Calculated properties

Calculations on InAs (space group F-43m) doped with Be to 1.1×10²¹ cm⁻³ (6.25% substitution of In) (neutral dopants in a periodic supercell, lattice constants fixed at the undoped r2SCAN+rVV10 values, without SOC) with TASK on r2SCAN geometries (remark: not checked against measurements) yield a band velocity relative to the undoped band's (corrected for the array's band folding, at the Fermi surface) of 0.96, a spectral weight kept by the unfolded band (at the Fermi surface) of 96 %, a share of the band on Be (at the Fermi surface) of 0.8 % and a share of the band on the replaced atom before doping (at the Fermi surface) of 1.6 %.
Calculations on SiGe (F-43m) at a substitutional N doping level of 2.2×10²⁰ cm⁻³ (Si-site dopant fraction x = 0.926%) (ordered alloy phase, periodic dopants in the neutral charge state, undoped r2SCAN lattice vectors, spin-orbit effects omitted) with LAK on r2SCAN geometries (remark: not checked against measurements) yield a band velocity relative to the undoped band's (corrected for the array's band folding, conduction band, at the level that one electron per dopant would reach) of 0.93, a spectral weight kept by the unfolded band (conduction band, at the level that one electron per dopant would reach) of 95 %, a share of the band on N (conduction band, at the level that one electron per dopant would reach) of 0.8 % and a share of the band on the replaced atom before doping (conduction band, at the level that one electron per dopant would reach) of 0.4 %.
With r²SCAN, we obtain for InAs (F-43m) at a substitutional Zn doping level of 5.6×10²⁰ cm⁻³ (In-site dopant fraction x = 3.12%) (neutral dopants in a periodic supercell, lattice constants fixed at the undoped r2SCAN+rVV10 values, without SOC) (remark: not checked against measurements) a band velocity relative to the undoped band's (corrected for the array's band folding, at the Fermi surface) of 0.99, a spectral weight kept by the unfolded band (at the Fermi surface) of 98 %, a share of the band on Zn (at the Fermi surface) of 1.4 % and a share of the band on the replaced atom before doping (at the Fermi surface) of 0.8 %.
Calculations on 7.6×10²⁰ cm⁻³ P-doped SiC (polytype 3C, F-43m, C-site dopant fraction 1.56%) (periodic charge-neutral doping, pristine r2SCAN lattice constants, SOC not included) with LAK on r2SCAN geometries (remark: not checked against measurements) yield a band velocity relative to the undoped band's (corrected for the array's band folding, at the Fermi surface) of 1, a spectral weight kept by the unfolded band (at the Fermi surface) of 93 %, a share of the band on P (at the Fermi surface) of 2.0 % and a share of the band on the replaced atom before doping (at the Fermi surface) of 0.4 %.
Calculations on 3C-SiC (F-43m) with Bi on 3.7% of the Si sites (1.8×10²¹ cm⁻³) (periodic array of neutral dopants, at the undoped r2SCAN lattice, no spin-orbit coupling) with r²SCAN (remark: not checked against measurements) yield a band velocity relative to the undoped band's (corrected for the array's band folding, at the Fermi surface) of 0.96, a spectral weight kept by the unfolded band (at the Fermi surface) of 95 %, a share of the band on Bi (at the Fermi surface) of 6.4 % and a share of the band on the replaced atom before doping (at the Fermi surface) of 2.6 %.
With HSE06 on r2SCAN geometries, we obtain for SnO2 (P42/mnm) with P on 4.17% of the Sn sites (1.1×10²¹ cm⁻³) (periodic array of neutral dopants, at the undoped r2SCAN lattice, no spin-orbit coupling) (remark: not checked against measurements) a band velocity relative to the undoped band's (corrected for the array's band folding, at the Fermi surface) of 1.03, a spectral weight kept by the unfolded band (at the Fermi surface) of 96 %, a share of the band on P (at the Fermi surface) of 2.4 % and a share of the band on the replaced atom before doping (at the Fermi surface) of 2.3 %.
Calculations on SnO$_{2}$ (P42/mnm) heavily doped with Ge to 1.1×10²¹ cm⁻³ (4.17% substitution of Sn) (periodic charge-neutral doping, pristine r2SCAN lattice constants, SOC not included) with HSE06 on r2SCAN geometries (remark: not checked against measurements) yield a band velocity relative to the undoped band's (corrected for the array's band folding, conduction band, at the level that one electron per dopant would reach) of 1.01, a spectral weight kept by the unfolded band (conduction band, at the level that one electron per dopant would reach) of 99 %, a share of the band on Ge (conduction band, at the level that one electron per dopant would reach) of 2.4 % and a share of the band on the replaced atom before doping (conduction band, at the level that one electron per dopant would reach) of 2.3 %.
With r²SCAN, we obtain for In2O3 (Ia-3) with Sn on 3.12% of the In sites (9.5×10²⁰ cm⁻³) (periodic array of neutral dopants, site beside 6 O, at the undoped r2SCAN lattice, site symmetry -3, no spin-orbit coupling) (remark: not checked against measurements; another form is close in energy, and other methods may prefer it) a band velocity relative to the undoped band's (corrected for the array's band folding, at the Fermi surface) of 1, a spectral weight kept by the unfolded band (at the Fermi surface) of 98 %, a share of the band on Sn (at the Fermi surface) of 2.6 % and a share of the band on the replaced atom before doping (at the Fermi surface) of 1.8 %.
Calculations on InP (space group F-43m) doped with C to 1.2×10²¹ cm⁻³ (6.25% substitution of P) (neutral dopants in a periodic supercell, lattice constants fixed at the undoped r2SCAN+rVV10 values, without SOC) with TASK on r2SCAN geometries (remark: not checked against measurements) yield a band velocity relative to the undoped band's (corrected for the array's band folding, at the Fermi surface) of 0.97, a spectral weight kept by the unfolded band (at the Fermi surface) of 97 %, a share of the band on C (at the Fermi surface) of 5.9 % and a share of the band on the replaced atom before doping (at the Fermi surface) of 4.6 %.
Calculations on SiGe (F-43m) at a substitutional Pb doping level of 7.3×10²⁰ cm⁻³ (Si-site dopant fraction x = 3.12%) (ordered alloy phase, periodic dopants in the neutral charge state, undoped r2SCAN lattice vectors, spin-orbit effects omitted) with HSE06 on r2SCAN geometries (remark: not checked against measurements) yield a band velocity relative to the undoped band's (corrected for the array's band folding, conduction band, at the level that one electron per dopant would reach) of 1, a spectral weight kept by the unfolded band (conduction band, at the level that one electron per dopant would reach) of 94 %, a share of the band on Pb (conduction band, at the level that one electron per dopant would reach) of 2.2 % and a share of the band on the replaced atom before doping (conduction band, at the level that one electron per dopant would reach) of 1.5 %.
Calculations on SnO2 (P42/mnm) with Sb on 3.12% of the Sn sites (8.6×10²⁰ cm⁻³) (periodic array of neutral dopants, at the undoped r2SCAN lattice, no spin-orbit coupling) with HSE06 on r2SCAN geometries (remark: not checked against measurements) yield a band velocity relative to the undoped band's (corrected for the array's band folding, at the Fermi surface) of 1.02, a spectral weight kept by the unfolded band (at the Fermi surface) of 95 %, a share of the band on Sb (at the Fermi surface) of 5.8 % and a share of the band on the replaced atom before doping (at the Fermi surface) of 1.8 %.
With TASK on r2SCAN geometries, we obtain for 4H-SiC:Ge (P63mc, [Ge] = 1.3×10²¹ cm⁻³, 2.78% of Si sites) (uncharged dopants in a regular array, each on a hexagonal site next to 4 carbon atoms, r2SCAN lattice as before doping, 3m symmetry at the dopant, SOC ignored) (remark: not checked against measurements; another form is close in energy, and other methods may prefer it) a band velocity relative to the undoped band's (corrected for the array's band folding, conduction band, at the level that one electron per dopant would reach) of 0.99, a spectral weight kept by the unfolded band (conduction band, at the level that one electron per dopant would reach) of 99 %, a share of the band on Ge (conduction band, at the level that one electron per dopant would reach) of 1.6 % and a share of the band on the replaced atom before doping (conduction band, at the level that one electron per dopant would reach) of 1.9 %.
With TASK on r2SCAN geometries, we obtain for Ge (Fd-3m) with P on 0.463% of the Ge sites (2.0×10²⁰ cm⁻³) (periodic array of neutral dopants, at the undoped r2SCAN lattice, no spin-orbit coupling, conduction band edge taken at L) (remark: not checked against measurements) a band velocity relative to the undoped band's (corrected for the array's band folding, at the Fermi surface) of 0.98, a spectral weight kept by the unfolded band (at the Fermi surface) of 94 %, a share of the band on P (at the Fermi surface) of 2.0 % and a share of the band on the replaced atom before doping (at the Fermi surface) of 0.5 %.
Calculations on crystalline Si$_{3}$Ge (P-4m2) with 3.8×10²⁰ cm⁻³ of Sb impurities at 3.12% Ge-site occupancy (ordered alloy phase, periodic dopants in the neutral charge state, undoped r2SCAN lattice vectors, spin-orbit effects omitted) with r²SCAN (remark: not checked against measurements) yield a band velocity relative to the undoped band's (corrected for the array's band folding, at the Fermi surface) of 1.01, a spectral weight kept by the unfolded band (at the Fermi surface) of 97 %, a share of the band on Sb (at the Fermi surface) of 4.1 % and a share of the band on the replaced atom before doping (at the Fermi surface) of 1.3 %.
With r²SCAN, we obtain for 7.6×10²⁰ cm⁻³ Te-doped SiC (polytype 3C, F-43m, Si-site dopant fraction 1.56%) (periodic charge-neutral doping, pristine r2SCAN lattice constants, SOC not included) (remark: not checked against measurements) a band velocity relative to the undoped band's (corrected for the array's band folding, at the Fermi surface) of 0.98, a spectral weight kept by the unfolded band (at the Fermi surface) of 90 %, a share of the band on Te (at the Fermi surface) of 12 % and a share of the band on the replaced atom before doping (at the Fermi surface) of 1.1 %.
Calculations on W-site-doped 2H-WS$_{2}$ (P63/mmc) with an atomic ratio Ta/(W + Ta) of 3.12% (5.7×10²⁰ cm⁻³) (bulk layered compound, periodic impurities in the neutral charge state, lattice vectors from r2SCAN+rVV10 before doping, SOC off) with HSE06 on r2SCAN+rVV10 geometries (remark: not checked against measurements) yield a band velocity relative to the undoped band's (corrected for the array's band folding, at the Fermi surface) of 1.02, a spectral weight kept by the unfolded band (at the Fermi surface) of 83 %, a share of the band on Ta (at the Fermi surface) of 5.6 % and a share of the band on the replaced atom before doping (at the Fermi surface) of 2.1 %.
Calculations on crystalline Si$_{3}$Ge (P-4m2) with 2.5×10²⁰ cm⁻³ of Sb impurities at 0.694% Si-site occupancy (ordered alloy, periodic array of neutral dopants, site beside 2 Si and 2 Ge, at the undoped r2SCAN lattice, site symmetry mm2, no spin-orbit coupling) with r²SCAN (remark: not checked against measurements; another form is close in energy, and other methods may prefer it) yield a band velocity relative to the undoped band's (corrected for the array's band folding, at the Fermi surface) of 1.01, a spectral weight kept by the unfolded band (at the Fermi surface) of 99 %, a share of the band on Sb (at the Fermi surface) of 1.6 % and a share of the band on the replaced atom before doping (at the Fermi surface) of 0.5 %.
Calculations on InP (space group F-43m) doped with Bi to 1.2×10²¹ cm⁻³ (6.25% substitution of P) (neutral dopants in a periodic supercell, lattice constants fixed at the undoped r2SCAN+rVV10 values, without SOC) with HSE06 on r2SCAN geometries (remark: not checked against measurements) yield a band velocity relative to the undoped band's (corrected for the array's band folding, conduction band, at the level that one electron per dopant would reach) of 1.02, a spectral weight kept by the unfolded band (conduction band, at the level that one electron per dopant would reach) of 88 %, a share of the band on Bi (conduction band, at the level that one electron per dopant would reach) of 1.3 % and a share of the band on the replaced atom before doping (conduction band, at the level that one electron per dopant would reach) of 2.7 %.
Calculations on 2H-WS2 (P63/mmc) with V on 4.17% of the W sites (7.7×10²⁰ cm⁻³) (bulk layered crystal, periodic array of neutral dopants, at the undoped r2SCAN+rVV10 lattice, no spin-orbit coupling) with r2SCAN on r2SCAN+rVV10 geometries (remark: not checked against measurements) yield a band velocity relative to the undoped band's (corrected for the array's band folding, at the Fermi surface) of 0.96, a spectral weight kept by the unfolded band (at the Fermi surface) of 88 %, a share of the band on V (at the Fermi surface) of 12 % and a share of the band on the replaced atom before doping (at the Fermi surface) of 2.8 %.
Calculations on β-Ga$_{2}$O$_{3}$:W (C2/m) with [W] = 1.6×10²¹ cm⁻³ (4.17% of the Ga sites) (neutral dopant in a periodic supercell, site coordinated by 6 O, undoped r2SCAN lattice parameters, C$_{s}$ site symmetry, without SOC) with TASK on r2SCAN geometries (remark: not checked against measurements) yield a band velocity relative to the undoped band's (corrected for the array's band folding, conduction band, at the level that one electron per dopant would reach) of 0.99, a spectral weight kept by the unfolded band (conduction band, at the level that one electron per dopant would reach) of 97 %, a share of the band on W (conduction band, at the level that one electron per dopant would reach) of 0.7 % and a share of the band on the replaced atom before doping (conduction band, at the level that one electron per dopant would reach) of 2.1 %.
With TASK on r2SCAN geometries, we obtain for SiGe (F-43m) with P on 1.56% of the Ge sites (3.7×10²⁰ cm⁻³) (ordered alloy, periodic array of neutral dopants, at the undoped r2SCAN lattice, no spin-orbit coupling) (remark: not checked against measurements) a band velocity relative to the undoped band's (corrected for the array's band folding, at the Fermi surface) of 0.96, a spectral weight kept by the unfolded band (at the Fermi surface) of 90 %, a share of the band on P (at the Fermi surface) of 4.0 % and a share of the band on the replaced atom before doping (at the Fermi surface) of 0.8 %.
With r²SCAN, we obtain for SnO$_{2}$ (P42/mnm) heavily doped with W to 1.7×10²¹ cm⁻³ (6.25% substitution of Sn) (periodic charge-neutral doping, pristine r2SCAN lattice constants, SOC not included) (remark: not checked against measurements; the mass is rough, as the band is strongly mixed; dopant states pin the Fermi level, so the carrier count is an estimate) a band velocity relative to the undoped band's (corrected for the array's band folding, conduction band, at the level that 0.5 electrons per dopant would reach) of 0.92.
Calculations on InP (space group F-43m) doped with Cd to 1.2×10²¹ cm⁻³ (6.25% substitution of In) (neutral dopants in a periodic supercell, lattice constants fixed at the undoped r2SCAN+rVV10 values, without SOC) with TASK on r2SCAN geometries (remark: not checked against measurements) yield a band velocity relative to the undoped band's (corrected for the array's band folding, at the Fermi surface) of 0.98, a spectral weight kept by the unfolded band (at the Fermi surface) of 84 %, a share of the band on Cd (at the Fermi surface) of 5.1 % and a share of the band on the replaced atom before doping (at the Fermi surface) of 1.6 %.
With LAK on r2SCAN geometries, we obtain for β-Ga$_{2}$O$_{3}$:Zr (C2/m) with [Zr] = 3.2×10²¹ cm⁻³ (8.33% of the Ga sites) (r2SCAN cell dimensions of the dopant-free crystal, periodic neutral dopants on 6-coordinate sites with O ligands, spin-orbit effects excluded) (remark: not checked against measurements; the mass is rough, as the band is strongly mixed) a band velocity relative to the undoped band's (corrected for the array's band folding, at the Fermi surface) of 0.72.
Calculations on InGaZnO$_{4}$ (R3m) containing 3.1×10²¹ cm⁻³ of Ti_In defects (25% of In sites) (layered Ga/Zn ordering, periodically repeated neutral impurities, r2SCAN lattice of the pure host crystal, spin-orbit coupling not included) with TASK on r2SCAN geometries (remark: not checked against measurements; dopant states pin the Fermi level, so the carrier count is an estimate) yield a band velocity relative to the undoped band's (corrected for the array's band folding, conduction band, at the level that one electron per dopant would reach) of 0.87, a spectral weight kept by the unfolded band (conduction band, at the level that one electron per dopant would reach) of 78 %, a share of the band on Ti (conduction band, at the level that one electron per dopant would reach) of 13 % and a share of the band on the replaced atom before doping (conduction band, at the level that one electron per dopant would reach) of 5.8 %.
Calculations on ZnO (P63mc) with Sb on 1.39% of the Zn sites (5.9×10²⁰ cm⁻³) (periodic array of neutral dopants, at the undoped r2SCAN lattice, site symmetry 3m, no spin-orbit coupling) with r²SCAN (remark: not checked against measurements; another form is close in energy, and other methods may prefer it) yield a band velocity relative to the undoped band's (corrected for the array's band folding, at the Fermi surface) of 0.93, a spectral weight kept by the unfolded band (at the Fermi surface) of 85 %, a share of the band on Sb (at the Fermi surface) of 3.1 % and a share of the band on the replaced atom before doping (at the Fermi surface) of 0.6 %.
Calculations on 4.5×10²⁰ cm⁻³ Sn-doped SiC (polytype 3C, F-43m, Si-site dopant fraction 0.926%) (periodic charge-neutral doping, pristine r2SCAN lattice constants, SOC not included) with TASK on r2SCAN geometries (remark: not checked against measurements) yield a band velocity relative to the undoped band's (corrected for the array's band folding, conduction band, at the level that one electron per dopant would reach) of 1, a spectral weight kept by the unfolded band (conduction band, at the level that one electron per dopant would reach) of 99 %, a share of the band on Sn (conduction band, at the level that one electron per dopant would reach) of 1.1 % and a share of the band on the replaced atom before doping (conduction band, at the level that one electron per dopant would reach) of 0.6 %.
With HSE06 on r2SCAN geometries, we obtain for 3C-SiC:P (F-43m, [P] = 1.5×10²¹ cm⁻³, 3.12% of Si sites) (periodic charge-neutral doping, pristine r2SCAN lattice constants, SOC not included) (remark: not checked against measurements) a band velocity relative to the undoped band's (corrected for the array's band folding, at the Fermi surface) of 1, a spectral weight kept by the unfolded band (at the Fermi surface) of 98 %, a share of the band on P (at the Fermi surface) of 5.2 % and a share of the band on the replaced atom before doping (at the Fermi surface) of 2.2 %.
With TASK on r2SCAN geometries, we obtain for InGaZnO$_{4}$ (R3m) containing 1.4×10²¹ cm⁻³ of Al_Zn defects (11.1% of Zn sites) (layered Ga/Zn ordering, periodically repeated neutral impurities, r2SCAN lattice of the pure host crystal, spin-orbit coupling not included) (remark: not checked against measurements) a band velocity relative to the undoped band's (corrected for the array's band folding, at the Fermi surface) of 1, a spectral weight kept by the unfolded band (at the Fermi surface) of 99 %, a share of the band on Al (at the Fermi surface) of 0.4 % and a share of the band on the replaced atom before doping (at the Fermi surface) of 0.8 %.
With HSE06 on r2SCAN geometries, we obtain for GaAs (F-43m) at a substitutional Zn doping level of 6.9×10²⁰ cm⁻³ (Ga-site dopant fraction x = 3.12%) (periodic charge-neutral doping, pristine r2SCAN lattice constants, SOC not included) (remark: not checked against measurements) a band velocity relative to the undoped band's (corrected for the array's band folding, at the Fermi surface) of 1, a spectral weight kept by the unfolded band (at the Fermi surface) of 96 %, a share of the band on Zn (at the Fermi surface) of 1.9 % and a share of the band on the replaced atom before doping (at the Fermi surface) of 0.9 %.
Calculations on In2O3 (Ia-3) with Hf on 3.12% of the In sites (9.5×10²⁰ cm⁻³) (periodic array of neutral dopants, site beside 6 O, at the undoped r2SCAN lattice, site symmetry 2, no spin-orbit coupling) with TASK on r2SCAN geometries (remark: not checked against measurements; another form is close in energy, and other methods may prefer it) yield a band velocity relative to the undoped band's (corrected for the array's band folding, at the Fermi surface) of 0.98, a spectral weight kept by the unfolded band (at the Fermi surface) of 98 %, a share of the band on Hf (at the Fermi surface) of 0.6 % and a share of the band on the replaced atom before doping (at the Fermi surface) of 1.7 %.
Calculations on the P63mc phase of ZnO incorporating 1.2×10²¹ In atoms per cm³ in place of 2.78% of its Zn atoms (periodic charge-neutral doping, pristine r2SCAN lattice constants, SOC not included) with r²SCAN (remark: not checked against measurements) yield a band velocity relative to the undoped band's (corrected for the array's band folding, at the Fermi surface) of 0.98, a spectral weight kept by the unfolded band (at the Fermi surface) of 92 %, a share of the band on In (at the Fermi surface) of 8.4 % and a share of the band on the replaced atom before doping (at the Fermi surface) of 1.2 %.